Task: estimate the r2SCAN+D3(BJ)-ATM result for Ti4NbGa3 (I4/mcm).
Answer: D(E) averaged from about 0.4 eV below to about 0.4 eV above E_F 0.734 states/eV per atom, near-E_F spin polarization -5.82 % and maximum site-projected spin moment 0.594 μB

Task: estimate the r2SCAN+D3(BJ) result for a 2D slab of zirconium disulfide (R-3m) (2-layer slab).
Answer: electron effective mass 0.51 m_0

Task: estimate the GFN1-xTB (tight binding) result for B substituting for Si (site 3 of 3) in Si7CGe6 (R3) (1 in 14).
Answer: theoretical widest gap in the density of states around E_F 0.442 eV and theoretical HOMO-LUMO energy gap ΔE_HL 0.000 eV

Task: estimate the DFT (PBEsol) result for the S_F defect in K2TlGaF6 (R-3) (1 in every 18 substituted).
Answer: total spin moment per cell 1 μB and maximum site-projected spin moment 0.424 μB

Q: What does r2SCAN meta-GGA give for Cs3AgAuI (C2/c) (remark: doubtful)?
A: The electron effective mass is 0.77 m_0.

Q: What does r2SCAN+D3(BJ) give for a sheet of Sr2ZnO2I2 (I4/mmm) (1 layer)?
A: The electron effective mass is 0.43 m_0.

Q: What does TM give for a (11-20)-oriented ZrTi2Pt3Si3 surface (P3m1) (6.3 Å thick layer)?
A: The work function Φ is 4.07 eV.

Q: What does DFT (PBEsol) give for the (101) surface of Au4Cu (I4/mmm) (8.5 Å film)?
A: The work function Φ is 5.06 eV.